When Co3PtSi8 [#221] is calculated with PET-OMat-S (machine-learned potential), the modulus of rigidity (Hill average) is 55.53 GPa, the modulus of elasticity (Hill average) is 149.8 GPa, the frequency of the highest optical mode at Γ in the computed cell is 401.7 cm^-1, the mixing energy relative to CoSi2 and PtSi2 in the Fm-3m structure is -11.94 meV/atom, the νH is 0.349 and the vL (polycrystal) is 6.285 km s⁻¹.
When AgAlP2Se5S [#1] is calculated with rVV10, the modulus of rigidity (Hill average) is 15.06 GPa, the modulus of elasticity (Hill average) is 39.00 GPa and the νH is 0.295.
When La4GeP [#123] is calculated with PET-MAD-S 1.6 (machine-learned potential), the mean atomic volume is 30.5 Å³ per atom.
When TiMoPtCu [#47] is calculated with PBEsol, the minimum optical phonon frequency ω_min at the Γ point (imaginary modes negative) is 119.0 cm^-1, the EPC constant λ is 0.474 and the conduction-electron mean free path at 300 K is 5.249 nm.
When LiClF2 [#166] is calculated with r²SCAN, the formation energy per atom is -1.72 eV atom⁻¹.
When Ga2SSe2 [I41md] is calculated with r²SCAN (remark: without LO-TO splitting), the maximum zone-center phonon frequency (no LO-TO splitting) is 379 cm^-1.
When HgBiOSe [C2] (on the lattice of HgBiOS) is calculated with r²SCAN, the minimum optical phonon frequency ω_min at the Γ point (imaginary modes negative) is 20.46 cm^-1, the ε∞ (isotropic average) is 10.38 and the static refractive index n(0) averaged over directions is 3.222.
We ran r2SCAN+SOC on In3AlSb2As2 [#160] (remark: doubtful: it includes the strain energy of another functional's geometry) and found that its formation energy per atom is -0.31 eV atom⁻¹.